Simulation summary

r²SCAN gives Hf3Ru2 (No. 139) a volume of 17.8 Å³/atom.
optB86b-vdW gives BeGeP2 (No. 122) a calculated Eg of 0.85 eV.
r²SCAN predicts that a L21 Co2MnSn(331) slab has a vacuum work function of 4.28 eV.
GGA-PBEsol predicts that an Y2AlGe3(101) slab (No. 62) has a vacuum work function of 3.39 eV.
r²SCAN predicts that olivine-type Ca2SiSe4 has a volume of 28.3 Å³/atom.
r²SCAN gives OsAl3 (No. 136) a density ρ of 6.40 g/cm³, an E_hull (compound itself excluded from the hull) of 64 meV/atom and a crystal binding energy relative to isolated atoms of 5.18 eV atom⁻¹.
Boltzmann equation in r²SCAN predicts that Mg3Al2Si3O12 (No. 230) has a mean phonon Γ/ω (r2SCAN, 300 K) of 3.9 %.
r²SCAN predicts that In3AlO6 (R-3) has a volume of 11.8 Å³/atom.
phonons alone in PBEsol, at 300 K predicts that Y3As2Se (No. 71) has an electron MFP at 300 K of 13.2 nm.
r²SCAN predicts that a LaYO2(10-11) slab (No. 166) has a surface energy γ of 0.84 J/m2.
r²SCAN+rVV10 predicts that the (001) surface of SiTeS (Ima2) has a surface energy γ of 0.12 J/m2.
r²SCAN predicts that PdSe2 (No. 15) has a calculated Eg^dir of 0.22 eV.
r²SCAN gives La6WO12 (No. 148) a density ρ of 6.59 g/cm³, an E_hull (compound itself excluded from the hull) of -14 meV/atom and a crystal binding energy relative to isolated atoms of 6.96 eV atom⁻¹.
strained cells' levels (r²SCAN, without spin-orbit coupling) predicts that Cu2ZnSiSe3S (No. 1) (temperature: 900, bands: hse06, carriers: holes, doping: 19) has a hole deformation potential Ξh of 1.6 eV.
r²SCAN gives η-Hf3N2 (R-3m) a formation energy from the elements of -1.61 eV atom⁻¹.
r²SCAN gives Sc4N3 (No. 166) a shear modulus of 89 GPa and an E-modulus of 221 GPa.